DFT results

compound & space group & case & method & remark & result \\
\hline
HfO2 & Pca21 & La on Hf's site next to interstitial H, charge -1, spin 1/2, about C1 symmetry, nucleus: O with 1 H at 1.61 Å, 2 Hf at 2.03 to 2.09 Å and 1 La at 2.26 Å, 1.61 Å from the atom with the most spin & PBEsol on HSE06 geometries & this charge is never the stable one; the electron may be partly the host's own & ¹⁷O isotropic hyperfine coupling constant -74.2 MHz; ¹⁷O dipolar hyperfine coupling T (A∥ = a_iso + 2T) -37.2 MHz; ¹⁷O quadrupole coupling constant -3.76 MHz; atomic spin population (Voronoi partitioning) 0.231 electrons \\
SiH₂I₂* → SiH₂I* + I* on Mo₃Si(110), Si-terminated, 3.7 PF₃ nm⁻² precoverage & - & surface cell area 1.35 nm² & r2SCAN+rVV10//rev-vdW-DF2 & the same calculation in rev-vdW-DF2 missed its lab check on clean surfaces' barriers; the layer rearranges into a higher form than its reference, and a lower one may exist; only an estimate, as no saddle converged & ETS − EIS, with the adsorbed reactant as initial state 0.07 eV; reverse activation barrier from the separately adsorbed products 0.77 eV; Ea,app (from the gas-phase reactant) -0.90 eV; ETS(covered) − ETS(clean), both relative to the gas phase 0.92 eV \\
rhombohedral LAO & R3̄c, No. 167 & (V_Al + Hᵢ) complex, q = -2 & r²SCAN & such values missed their lab check, which had only other elements & initial-state chemical shift of the lanthanum 3d binding energy, referenced to the perfect host, for the atom with the 3rd highest value among 3 distinct kinds located 3.0 Å from the centre of the defect -0.32 eV; mean initial-state La 3d binding energy shift from the pristine crystal for 2 atoms at 3.0 Å from the defect centre, 2nd highest in value of 3 inequivalent sets there -0.23 eV; initial-state ΔEB(La 3d), defective minus perfect crystal, for a single atom 3.0 Å from the defect centre (highest signed value of 3 site types there) -0.17 eV; initial-state Al 2p BE shift vs. pristine bulk (one atom, 3.3 Å from defect center) 0.11 eV; mean initial-state La 3d binding energy shift of 4 atoms at 3.4 Å from the defect centre, relative to the pristine crystal -0.30 eV; initial-state Al 2p BE shift vs. pristine bulk (one atom, 3.9 Å from defect center) -0.48 eV \\
nickel ad-atom on a single freestanding sheet of 2H-phase WTe₂ & - & - & r2SCAN+rVV10 & - & q at EF = E_VBM + Eg/2 0.00 e \\
aluminum-substituted ZrO₂ in the polar oIII phase (Pca2_1, 12.5 cat.% dopant aggregated on neighboring cation sites, compensated by V_O on 3.12% of the O sublattice) & - & σ = 0, Zr₂₈Al₄O₆₂ simulation cell, monodomain, direction 1 = longest axis, direction 3 = +P defined from the fluorite structure & LDA & not checked against measurements & C11 282 GPa; C22 349 GPa; C33 345 GPa; C23 98 GPa; C13 74 GPa; C12 110 GPa \\
the reaction Ti(N(CH3)2)3(Cp)* → Ti(N(CH3)2)3* + (Cp)* on Si-terminated C49-TiSi2(021) (axes a < c < b) & - & - & r2SCAN+rVV10//rev-vdW-DF2 & this method puts whole depositions too far uphill & reaction energy E_rxn, non-interacting separate adsorbates -0.73 eV \\
a-Ga-Zn-O (cation ratio Ga:Zn = 1:5) & - & Zn atom (bonded to 4 O at 1.92 to 2.02 Å) (the lower in coupling of 2 such), defect-free, melt-quenched sample 5 & r2SCAN with semicore states & such values missed their lab check; a learned potential made the glass & ⁶⁷Zn quadrupolar coupling constant C_Q -21.1 MHz \\
Cu substituting for Al at the Σ7 (321)[-111] symmetric tilt grain boundary in CsCl-type NiAl & - & 3.26 solute atoms per nm² & r²SCAN & - & minimum Cu–Ni separation 2.42 Å; minimum Cu–Al separation 2.49 Å; q_Bader(Cu solute) -0.39 e; dilation normal to the GB plane relative to the clean GB -0.10 Å \\
an isolated pair of neutral Hf and Hg atoms & - & lowest electronic state found, relative to the separate atoms & scalar-relativistic r2SCAN & not checked against measurements; lacks spin-orbit coupling, which matters here & interaction potential at an internuclear distance of 1.1 Å 197.6 eV; interaction potential at an internuclear distance of 1.2 Å 126.9 eV; interaction potential at an internuclear distance of 1.3 Å 82.80 eV; interaction potential at an internuclear distance of 1.4 Å 54.68 eV; interaction potential at an internuclear distance of 1.5 Å 36.47 eV; interaction potential at an internuclear distance of 1.6 Å 24.47 eV \\
alpha-Al2O3 & R-3c & Si on Al's site next to Si on Al's site, charge -2, C3 symmetry, local vibrational mode: the highest of 2, 2-fold degenerate & r²SCAN & its lab check passed, but had no case like this & ν_harm 977 cm-1; harmonic LVM frequency ω with ³⁰Si instead of ²⁸Si as the defect Si atom 966 cm-1 \\
amorphous In-Ga-Zn-O (In:Ga:Zn = 3:1:1) & - & O atom (bonded to 3 In and 1 Ga; 3.99 Å from the defect) at interstitial H (charge -1; as H on metal; nearest metals In at 1.7 Å, Ga at 2.4 Å, Ga at 2.9 Å, In at 2.9 Å and In at 3.2 Å) & HSE06 on r2SCAN geometries & such values missed their lab check; a learned potential made the glass; usually not the lowest form at this charge & C_Q (e²qQ/h) of ¹⁷O 2.64 MHz \\
tantalum (Ta) & Im3̄m, No. 229 & Heᵢ defect, lowest-energy site, He coordinated by 4 Ta & r²SCAN & - & Bader charge on He -0.22 e; He Bader volume 3.9 Å³ \\